1. Cu₂O(100) surface bearing 5.6 bridging OH groups per nm², representing the native oxide of copper, MoCl5 adsorbed on a full inhibitor layer of ethanol (bound by EtOH + OH* → C2H5O* + H2O; 5.6 per nm²), less one molecule per cell,, slab cell with a surface area of 1.43 nm²: HSE06-D3(BJ)//r2SCAN+rVV10 (remark: not checked against measurements) molecular adsorption energy (negative if bound) -1.79 eV
2. In-doped Ge (Fd-3m, 6.8×10²⁰ cm⁻³, 1.56 at.% substitutional In), neutral dopants in a periodic supercell, undoped r2SCAN lattice parameters, without SOC, CBM taken at L: LAK on r2SCAN geometries (remark: not checked against measurements) Fermi level below the valence band edge (undoped host with as many holes in jellium) 0.321 eV
3. CoSi (P2₁3), free-standing [110] nanowire (d = 1 nm), 46 atoms/cell, cell formula Co₂₃Si₂₃, 300 K, I ∥ wire axis: PBEsol on rescaled r2SCAN geometries (remark: not checked against measurements; another spin state competes) ballistic conductance (Fermi level shifted by -0.2 eV) 2.05 G₀, ballistic conductance (Fermi level shifted by -0.1 eV) 1.94 G₀, ballistic conductance (Fermi level shifted by +0.1 eV) 2.36 G₀, ballistic conductance (Fermi level shifted by +0.2 eV) 2.44 G₀
4. polar orthorhombic (Pca21) HfO2 with Al on 6.25% of the cation sites and compensating vacancies on 1.56% of the O sites, (001) film at -1% biaxial strain, one quasi-random Hf30Al2O63 cell, uniform polarization reversal through the tetragonal structure: LDA (remark: not checked against measurements; the tetragonal structure is distorted) switching barrier 68.1 meV per formula unit, energy of the reversed state relative to the start, with the dopants left in place 39.5 meV per formula unit, spontaneous polarization (half the charge switched along c) 51.8 μC/cm²